Relaxed structures from a DFT study of SF6 adsorbed on hydroxylated β-Ga2O3(010), with 5.8 terminal OH and 5.8 bridging OH per nm²

They can include metastable forms and reference structures, such as a clean host or a free molecule. Learned potentials proposed many of the starting structures, and made any amorphous part.

A slab (F6Ga48H32O88S), relaxed in r2SCAN+rVV10 with the first 64 atoms held:
175
Lattice="11.595 0 0 -2.9132 11.8541 0 0 0 33" pbc="T T F"
H 0.086 2.013 5
H 5.877 2.017 5.003
H 3.481 5.823 5.08
H 9.279 5.826 5.08
H 0.776 6.104 5.14
H 6.575 6.106 5.142
H 3.143 9.469 5.338
H 8.938 9.467 5.337
O 2.661 6.245 5.365
O 8.458 6.245 5.366
O -0.102 5.953 5.536
O 5.697 5.956 5.538
O 2.764 10.25 5.752
O 8.56 10.249 5.751
O -0.211 1.915 5.909
O 5.583 1.913 5.912
H -0.789 7.461 6.334
H 5.008 7.463 6.335
H 4.661 0.448 6.402
H 10.461 0.448 6.402
H -1.98 11.414 6.382
H 3.818 11.414 6.382
H 4.384 3.201 6.571
H 10.173 3.206 6.567
Ga 0.117 4.928 7.009
Ga 5.914 4.929 7.009
Ga 2.827 6.977 6.999
Ga 8.624 6.977 7
O 1.466 0.061 7.066
O 7.263 0.061 7.067
O -1.32 7.886 7.054
O 4.476 7.888 7.054
O 1.3 11.826 7.138
O 7.098 11.827 7.137
O 1.547 3.789 7.156
O 7.344 3.789 7.156
O 4.306 3.982 7.152
O 10.102 3.982 7.155
O 1.374 8.075 7.207
O 7.172 8.075 7.207
Ga 1.709 9.922 7.244
Ga 7.506 9.922 7.244
Ga 1.116 1.959 7.26
Ga 6.912 1.959 7.261
Ga 2.921 4.041 8.534
Ga 8.717 4.042 8.535
Ga 4.236 1.048 8.644
Ga 10.034 1.049 8.644
O 2.686 2.036 8.598
O 8.483 2.036 8.598
O 0.06 5.902 8.586
O 5.857 5.903 8.587
O 2.857 5.961 8.554
O 8.654 5.961 8.554
Ga -0.029 7.827 8.558
Ga 5.768 7.827 8.558
O 0.17 9.835 8.603
O 5.967 9.835 8.604
Ga -1.381 10.825 8.586
Ga 4.416 10.825 8.587
O 2.834 9.941 8.747
O 8.632 9.941 8.747
O 0.025 1.931 8.768
O 5.823 1.93 8.769
O 4.15 3.977 10.047
O 9.948 3.979 10.048
O -1.293 7.878 10.04
O 4.503 7.881 10.039
O 1.542 3.846 10.134
O 7.339 3.847 10.134
Ga -0.035 4.838 10.069
Ga 5.761 4.837 10.067
Ga 2.898 7.002 10.074
Ga 8.694 7.002 10.073
O 1.33 8.013 10.14
O 7.128 8.015 10.139
O 4.275 0.047 10.188
O 10.073 0.049 10.189
Ga 1.329 1.868 10.22
Ga 7.128 1.868 10.221
Ga 1.549 9.991 10.213
Ga 7.347 9.993 10.212
O -1.401 11.813 10.158
O 4.395 11.813 10.158
Ga 2.984 4.04 11.563
Ga 8.782 4.042 11.561
O 0.049 5.9 11.571
O 5.845 5.904 11.565
O 2.815 5.958 11.592
O 8.611 5.959 11.592
Ga -0.127 7.817 11.566
Ga 5.67 7.821 11.564
O 0.09 9.797 11.649
O 5.887 9.802 11.648
Ga 4.354 1.062 11.732
Ga 10.151 1.065 11.734
O 0.173 1.922 11.744
O 5.97 1.921 11.744
O 2.777 2.058 11.659
O 8.573 2.06 11.659
O 2.706 9.938 11.747
O 8.505 9.943 11.746
Ga -1.477 10.813 11.714
Ga 4.318 10.812 11.714
O 4.293 4.007 13.001
O 10.086 4.007 13.003
O -1.413 7.842 13.021
O 4.38 7.845 13.019
Ga 0.081 4.888 13.089
Ga 5.879 4.896 13.084
Ga 2.8 6.951 13.139
Ga 8.594 6.96 13.135
O 1.639 3.909 13.172
O 7.431 3.909 13.171
O 1.245 7.939 13.166
O 7.04 7.947 13.156
Ga 1.443 9.954 13.233
Ga 7.237 9.959 13.23
O 4.263 0.027 13.251
O 10.062 0.033 13.256
Ga 1.413 1.896 13.258
Ga 7.205 1.893 13.26
O -1.436 11.827 13.267
O 4.36 11.825 13.265
Ga 3.216 3.992 14.521
Ga 8.995 3.997 14.512
Ga -0.296 7.842 14.531
Ga 5.496 7.849 14.529
O 0.019 1.976 14.639
O 5.82 1.957 14.648
O 2.788 2.163 14.631
O 8.576 2.163 14.631
O 0.106 5.942 14.616
O 5.909 5.958 14.603
O 0.04 9.69 14.584
O 5.837 9.694 14.586
O 2.861 5.884 14.679
O 8.65 5.895 14.674
O 2.737 9.892 14.745
O 8.533 9.883 14.736
Ga 4.21 1.017 14.817
Ga 10.007 1.029 14.821
Ga -1.409 10.791 14.807
Ga 4.39 10.799 14.811
H -0.029 2.748 15.229
H 5.746 2.747 15.217
H -0.359 5.459 15.34
H 5.457 5.458 15.326
H 3.393 6.396 15.36
H 9.185 6.398 15.356
H 2.202 10.309 15.464
H 8.002 10.296 15.457
O 4.573 4.045 15.847
O 10.293 4.048 15.882
O -1.347 7.515 16.027
O 4.438 7.515 16.021
O 10.238 0.002 16.289
O 1.506 11.843 16.287
H -1.73 8.298 16.434
H 4.04 8.295 16.418
O -1.264 11.516 16.446
O 4.561 11.53 16.444
H 0.808 0.044 16.729
H 6.658 0.105 16.729
H 0.629 11.685 16.679
H 6.449 11.696 16.685
F 1.541 3.963 16.788
H 4.296 4.06 16.766
H 9.971 4.056 16.787
F 0.466 2.258 17.75
F 2.691 2.332 17.788
S 1.536 3.298 18.234
F 0.387 4.283 18.664
F 2.611 4.357 18.699
F 1.536 2.659 19.664

A slab (F6Ga48H32O88S), relaxed in r2SCAN+rVV10 with the first 64 atoms held:
175
Lattice="11.595 0 0 -2.9132 11.8541 0 0 0 33" pbc="T T F"
H 0.086 2.013 5
H 5.877 2.017 5.003
H 3.481 5.823 5.08
H 9.279 5.826 5.08
H 0.776 6.104 5.14
H 6.575 6.106 5.142
H 3.143 9.469 5.338
H 8.938 9.467 5.337
O 2.661 6.245 5.365
O 8.458 6.245 5.366
O -0.102 5.953 5.536
O 5.697 5.956 5.538
O 2.764 10.25 5.752
O 8.56 10.249 5.751
O -0.211 1.915 5.909
O 5.583 1.913 5.912
H -0.789 7.461 6.334
H 5.008 7.463 6.335
H 4.661 0.448 6.402
H 10.461 0.448 6.402
H -1.98 11.414 6.382
H 3.818 11.414 6.382
H 4.384 3.201 6.571
H 10.173 3.206 6.567
Ga 0.117 4.928 7.009
Ga 5.914 4.929 7.009
Ga 2.827 6.977 6.999
Ga 8.624 6.977 7
O 1.466 0.061 7.066
O 7.263 0.061 7.067
O -1.32 7.886 7.054
O 4.476 7.888 7.054
O 1.3 11.826 7.138
O 7.098 11.827 7.137
O 1.547 3.789 7.156
O 7.344 3.789 7.156
O 4.306 3.982 7.152
O 10.102 3.982 7.155
O 1.374 8.075 7.207
O 7.172 8.075 7.207
Ga 1.709 9.922 7.244
Ga 7.506 9.922 7.244
Ga 1.116 1.959 7.26
Ga 6.912 1.959 7.261
Ga 2.921 4.041 8.534
Ga 8.717 4.042 8.535
Ga 4.236 1.048 8.644
Ga 10.034 1.049 8.644
O 2.686 2.036 8.598
O 8.483 2.036 8.598
O 0.06 5.902 8.586
O 5.857 5.903 8.587
O 2.857 5.961 8.554
O 8.654 5.961 8.554
Ga -0.029 7.827 8.558
Ga 5.768 7.827 8.558
O 0.17 9.835 8.603
O 5.967 9.835 8.604
Ga -1.381 10.825 8.586
Ga 4.416 10.825 8.587
O 2.834 9.941 8.747
O 8.632 9.941 8.747
O 0.025 1.931 8.768
O 5.823 1.93 8.769
O 4.151 3.977 10.046
O 9.947 3.98 10.048
O -1.294 7.88 10.04
O 4.504 7.881 10.039
O 1.542 3.846 10.132
O 7.339 3.848 10.134
Ga -0.034 4.837 10.067
Ga 5.762 4.838 10.069
Ga 2.898 7.003 10.072
Ga 8.694 7.002 10.074
O 1.331 8.015 10.14
O 7.128 8.015 10.14
O 4.276 0.048 10.188
O 10.072 0.049 10.188
Ga 1.329 1.867 10.22
Ga 7.128 1.869 10.221
Ga 1.55 9.992 10.214
Ga 7.348 9.993 10.213
O -1.401 11.813 10.157
O 4.396 11.814 10.159
Ga 2.985 4.039 11.56
Ga 8.781 4.045 11.562
O 0.049 5.902 11.567
O 5.847 5.903 11.57
O 2.814 5.956 11.587
O 8.612 5.963 11.596
Ga -0.128 7.819 11.564
Ga 5.671 7.82 11.564
O 0.091 9.8 11.648
O 5.888 9.801 11.65
Ga 4.356 1.064 11.732
Ga 10.15 1.065 11.733
O 0.173 1.921 11.742
O 5.971 1.924 11.744
O 2.778 2.058 11.658
O 8.573 2.062 11.661
O 2.707 9.944 11.749
O 8.504 9.941 11.747
Ga -1.478 10.813 11.714
Ga 4.32 10.815 11.716
O 4.296 4.008 13.001
O 10.088 4.006 13
O -1.411 7.845 13.022
O 4.379 7.843 13.013
Ga 0.083 4.887 13.082
Ga 5.88 4.901 13.093
Ga 2.798 6.949 13.133
Ga 8.597 6.963 13.141
O 1.639 3.905 13.162
O 7.434 3.916 13.176
O 1.249 7.945 13.164
O 7.039 7.944 13.164
Ga 1.444 9.96 13.234
Ga 7.237 9.957 13.232
O 4.266 0.034 13.254
O 10.059 0.033 13.254
Ga 1.411 1.895 13.257
Ga 7.207 1.899 13.26
O -1.435 11.828 13.266
O 4.361 11.83 13.267
Ga 3.212 3.995 14.513
Ga 9.01 3.997 14.517
Ga -0.285 7.845 14.527
Ga 5.485 7.851 14.531
O 0.021 1.969 14.64
O 5.819 1.967 14.646
O 2.781 2.168 14.637
O 8.579 2.168 14.636
O 0.109 5.943 14.602
O 5.9 5.958 14.621
O 0.043 9.696 14.581
O 5.832 9.693 14.588
O 2.85 5.879 14.669
O 8.66 5.893 14.681
O 8.534 9.89 14.733
Ga 4.208 1.025 14.819
Ga 10.007 1.026 14.819
O 2.737 9.899 14.753
Ga -1.408 10.795 14.808
Ga 4.392 10.806 14.813
H -0.031 2.743 15.23
H 5.758 2.748 15.227
H -0.344 5.461 15.333
H 5.44 5.464 15.342
H 3.382 6.405 15.347
H 9.19 6.396 15.365
H 2.201 10.331 15.463
H 8.005 10.3 15.457
O 4.537 4.047 15.869
O 10.329 4.044 15.873
O -1.314 7.517 16.032
O 4.366 7.53 15.987
H 3.897 8.308 16.303
O 1.514 11.848 16.285
O 7.319 11.853 16.287
O -1.249 11.522 16.444
O 4.558 11.546 16.443
H -1.661 8.303 16.462
H 0.835 0.071 16.732
H 6.649 0.112 16.726
F 7.303 7.688 16.747
H 0.639 11.689 16.681
H 6.443 11.701 16.685
H 4.234 4.019 16.78
H 10.024 4.034 16.784
F 6.176 9.31 17.785
F 8.399 9.289 17.845
S 7.256 8.265 18.223
F 6.131 7.236 18.592
F 8.352 7.215 18.648
F 7.231 8.835 19.687

A slab (F6Ga48H32O88S), relaxed in r2SCAN+rVV10 with the first 64 atoms held:
175
Lattice="11.595 0 0 -2.9132 11.8541 0 0 0 33" pbc="T T F"
H 0.086 2.013 5
H 5.877 2.017 5.003
H 3.481 5.823 5.08
H 9.279 5.826 5.08
H 0.776 6.104 5.14
H 6.575 6.106 5.142
H 3.143 9.469 5.338
H 8.938 9.467 5.337
O 2.661 6.245 5.365
O 8.458 6.245 5.366
O -0.102 5.953 5.536
O 5.697 5.956 5.538
O 2.764 10.25 5.752
O 8.56 10.249 5.751
O -0.211 1.915 5.909
O 5.583 1.913 5.912
H -0.789 7.461 6.334
H 5.008 7.463 6.335
H 4.661 0.448 6.402
H 10.461 0.448 6.402
H -1.98 11.414 6.382
H 3.818 11.414 6.382
H 4.384 3.201 6.571
H 10.173 3.206 6.567
Ga 0.117 4.928 7.009
Ga 5.914 4.929 7.009
Ga 2.827 6.977 6.999
Ga 8.624 6.977 7
O 1.466 0.061 7.066
O 7.263 0.061 7.067
O -1.32 7.886 7.054
O 4.476 7.888 7.054
O 1.3 11.826 7.138
O 7.098 11.827 7.137
O 1.547 3.789 7.156
O 7.344 3.789 7.156
O 4.306 3.982 7.152
O 10.102 3.982 7.155
O 1.374 8.075 7.207
O 7.172 8.075 7.207
Ga 1.709 9.922 7.244
Ga 7.506 9.922 7.244
Ga 1.116 1.959 7.26
Ga 6.912 1.959 7.261
Ga 2.921 4.041 8.534
Ga 8.717 4.042 8.535
Ga 4.236 1.048 8.644
Ga 10.034 1.049 8.644
O 2.686 2.036 8.598
O 8.483 2.036 8.598
O 0.06 5.902 8.586
O 5.857 5.903 8.587
O 2.857 5.961 8.554
O 8.654 5.961 8.554
Ga -0.029 7.827 8.558
Ga 5.768 7.827 8.558
O 0.17 9.835 8.603
O 5.967 9.835 8.604
Ga -1.381 10.825 8.586
Ga 4.416 10.825 8.587
O 2.834 9.941 8.747
O 8.632 9.941 8.747
O 0.025 1.931 8.768
O 5.823 1.93 8.769
O 4.151 3.979 10.047
O 9.947 3.978 10.048
O -1.294 7.881 10.039
O 4.504 7.879 10.04
O 1.541 3.847 10.133
O 7.339 3.847 10.133
Ga -0.036 4.837 10.067
Ga 5.763 4.838 10.069
Ga 2.897 7.002 10.073
Ga 8.695 7.002 10.074
O 1.33 8.015 10.138
O 7.127 8.013 10.14
O 4.276 0.049 10.189
O 10.073 0.047 10.188
Ga 1.33 1.868 10.22
Ga 7.127 1.868 10.22
Ga 1.55 9.993 10.213
Ga 7.347 9.992 10.213
O -1.402 11.813 10.157
O 4.397 11.813 10.159
Ga 2.984 4.042 11.561
Ga 8.782 4.041 11.563
O 0.048 5.904 11.565
O 5.846 5.9 11.571
O 2.813 5.96 11.592
O 8.612 5.959 11.592
Ga -0.127 7.82 11.564
Ga 5.67 7.817 11.565
O 0.09 9.802 11.647
O 5.888 9.798 11.649
Ga 4.354 1.065 11.734
Ga 10.151 1.062 11.732
O 0.172 1.921 11.743
O 5.971 1.922 11.744
O 2.776 2.06 11.658
O 8.574 2.059 11.659
O 2.707 9.943 11.746
O 8.504 9.938 11.746
Ga -1.48 10.812 11.713
Ga 4.321 10.813 11.715
O 4.288 4.008 13.003
O 10.091 4.008 13
O -1.416 7.846 13.018
O 4.385 7.843 13.021
Ga 0.081 4.896 13.083
Ga 5.878 4.888 13.089
Ga 2.797 6.961 13.135
Ga 8.598 6.952 13.139
O 1.634 3.91 13.17
O 7.437 3.91 13.171
O 1.243 7.948 13.156
O 7.043 7.939 13.166
Ga 1.441 9.96 13.23
Ga 7.24 9.954 13.233
O 4.266 0.034 13.256
O 10.062 0.027 13.251
Ga 1.408 1.892 13.259
Ga 7.212 1.897 13.258
O -1.437 11.824 13.264
O 4.361 11.827 13.268
Ga 3.197 3.996 14.511
Ga 9.014 3.993 14.521
Ga -0.3 7.85 14.528
Ga 5.502 7.844 14.531
O 0.023 1.957 14.647
O 5.817 1.977 14.638
O 2.778 2.162 14.63
O 8.587 2.163 14.63
O 5.903 5.942 14.616
O 0.113 5.958 14.602
O 0.041 9.695 14.586
O 5.839 9.691 14.585
O 2.853 5.895 14.673
O 8.66 5.885 14.679
O 2.737 9.883 14.737
O 8.536 9.891 14.744
Ga 4.21 1.03 14.821
Ga 10.008 1.018 14.817
Ga -1.407 10.799 14.81
Ga 4.39 10.793 14.808
H -0.048 2.747 15.217
H 5.767 2.75 15.227
H -0.34 5.459 15.325
H 5.439 5.462 15.341
H 3.387 6.396 15.356
H 9.191 6.396 15.36
H 2.205 10.296 15.458
H 8.001 10.305 15.463
O 10.371 4.045 15.847
O 4.492 4.048 15.882
O -1.354 7.516 16.022
O 4.452 7.516 16.027
O 4.441 0.004 16.29
O 7.304 11.846 16.288
H -1.748 8.295 16.425
H 4.071 8.298 16.436
O -1.236 11.53 16.443
O 4.534 11.521 16.445
H 6.605 0.048 16.728
H 0.86 0.103 16.728
F 7.327 3.974 16.748
H 0.652 11.697 16.686
H 6.428 11.688 16.681
H 4.168 4.047 16.786
H 10.094 4.065 16.766
F 6.252 2.296 17.757
F 8.476 2.361 17.777
S 7.331 3.342 18.208
F 6.19 4.343 18.623
F 8.415 4.407 18.64
F 7.338 2.738 19.654

A slab (F6Ga48H32O88S), relaxed in r2SCAN+rVV10 with the first 64 atoms held:
175
Lattice="11.595 0 0 -2.9132 11.8541 0 0 0 33" pbc="T T F"
H 0.086 2.013 5
H 5.877 2.017 5.003
H 3.481 5.823 5.08
H 9.279 5.826 5.08
H 0.776 6.104 5.14
H 6.575 6.106 5.142
H 3.143 9.469 5.338
H 8.938 9.467 5.337
O 2.661 6.245 5.365
O 8.458 6.245 5.366
O -0.102 5.953 5.536
O 5.697 5.956 5.538
O 2.764 10.25 5.752
O 8.56 10.249 5.751
O -0.211 1.915 5.909
O 5.583 1.913 5.912
H -0.789 7.461 6.334
H 5.008 7.463 6.335
H 4.661 0.448 6.402
H 10.461 0.448 6.402
H -1.98 11.414 6.382
H 3.818 11.414 6.382
H 4.384 3.201 6.571
H 10.173 3.206 6.567
Ga 0.117 4.928 7.009
Ga 5.914 4.929 7.009
Ga 2.827 6.977 6.999
Ga 8.624 6.977 7
O 1.466 0.061 7.066
O 7.263 0.061 7.067
O -1.32 7.886 7.054
O 4.476 7.888 7.054
O 1.3 11.826 7.138
O 7.098 11.827 7.137
O 1.547 3.789 7.156
O 7.344 3.789 7.156
O 4.306 3.982 7.152
O 10.102 3.982 7.155
O 1.374 8.075 7.207
O 7.172 8.075 7.207
Ga 1.709 9.922 7.244
Ga 7.506 9.922 7.244
Ga 1.116 1.959 7.26
Ga 6.912 1.959 7.261
Ga 2.921 4.041 8.534
Ga 8.717 4.042 8.535
Ga 4.236 1.048 8.644
Ga 10.034 1.049 8.644
O 2.686 2.036 8.598
O 8.483 2.036 8.598
O 0.06 5.902 8.586
O 5.857 5.903 8.587
O 2.857 5.961 8.554
O 8.654 5.961 8.554
Ga -0.029 7.827 8.558
Ga 5.768 7.827 8.558
O 0.17 9.835 8.603
O 5.967 9.835 8.604
Ga -1.381 10.825 8.586
Ga 4.416 10.825 8.587
O 2.834 9.941 8.747
O 8.632 9.941 8.747
O 0.025 1.931 8.768
O 5.823 1.93 8.769
O 4.15 3.977 10.047
O 9.948 3.979 10.047
O -1.293 7.879 10.04
O 4.504 7.882 10.039
O 1.542 3.847 10.133
O 7.339 3.847 10.133
Ga -0.035 4.838 10.069
Ga 5.761 4.837 10.067
Ga 2.898 7.002 10.073
Ga 8.694 7.002 10.073
O 1.33 8.013 10.14
O 7.128 8.015 10.138
O 4.276 0.047 10.188
O 10.073 0.049 10.189
Ga 1.329 1.868 10.22
Ga 7.128 1.868 10.22
Ga 1.549 9.991 10.213
Ga 7.347 9.993 10.212
O -1.401 11.813 10.158
O 4.395 11.813 10.158
Ga 2.984 4.041 11.563
Ga 8.782 4.042 11.561
O 0.049 5.9 11.571
O 5.845 5.904 11.565
O 2.815 5.959 11.592
O 8.611 5.96 11.592
Ga -0.127 7.817 11.565
Ga 5.671 7.821 11.564
O 0.09 9.797 11.649
O 5.888 9.802 11.647
Ga 4.354 1.063 11.732
Ga 10.151 1.065 11.734
O 0.174 1.922 11.744
O 5.97 1.921 11.743
O 2.777 2.059 11.658
O 8.574 2.06 11.658
O 2.706 9.938 11.746
O 8.505 9.943 11.746
Ga -1.477 10.813 11.714
Ga 4.318 10.812 11.713
O 4.293 4.008 13
O 10.086 4.008 13.003
O -1.413 7.843 13.021
O 4.381 7.846 13.018
Ga 0.081 4.888 13.089
Ga 5.879 4.896 13.083
Ga 2.801 6.952 13.139
Ga 8.595 6.961 13.135
O 1.64 3.91 13.171
O 7.432 3.91 13.17
O 1.246 7.939 13.166
O 7.041 7.948 13.156
Ga 1.443 9.954 13.233
Ga 7.238 9.96 13.23
O 4.264 0.027 13.251
O 10.063 0.033 13.256
Ga 1.414 1.896 13.258
Ga 7.205 1.892 13.259
O -1.436 11.827 13.267
O 4.36 11.824 13.264
Ga 3.217 3.993 14.521
Ga 8.995 3.996 14.511
Ga -0.295 7.843 14.531
Ga 5.498 7.85 14.528
O 0.02 1.976 14.638
O 5.821 1.957 14.647
O 2.789 2.163 14.629
O 8.576 2.162 14.63
O 0.105 5.942 14.615
O 5.91 5.958 14.602
O 0.041 9.691 14.585
O 5.838 9.695 14.586
O 2.862 5.885 14.679
O 8.65 5.895 14.673
O 2.738 9.89 14.744
O 8.535 9.883 14.737
Ga 4.211 1.017 14.817
Ga 10.008 1.029 14.82
Ga -1.408 10.793 14.807
Ga 4.391 10.799 14.81
H 5.748 2.747 15.217
H -0.03 2.75 15.226
H -0.358 5.462 15.341
H 5.458 5.459 15.325
H 3.394 6.396 15.36
H 9.184 6.396 15.356
H 2.203 10.305 15.463
H 8.002 10.295 15.457
O 4.574 4.045 15.846
O 10.29 4.048 15.882
O -1.345 7.516 16.027
O 4.443 7.516 16.022
O 10.238 0.004 16.29
O 1.506 11.845 16.288
H -1.726 8.298 16.436
H 4.05 8.295 16.425
O -1.264 11.521 16.445
O 4.56 11.53 16.444
H 0.807 0.047 16.728
H 6.656 0.103 16.728
F 1.532 3.971 16.745
H 0.629 11.687 16.681
H 6.449 11.697 16.685
H 9.967 4.045 16.786
H 4.299 4.062 16.766
F 0.459 2.295 17.76
F 2.683 2.359 17.775
S 1.538 3.342 18.206
F 0.399 4.344 18.621
F 2.623 4.407 18.633
F 1.548 2.741 19.653
